Computed values

formula & space group & theory & average volume per atom [Å3/atom] \\
\hline
cubic Li3Bi & Fm-3m & HSEsol & 18.2 \\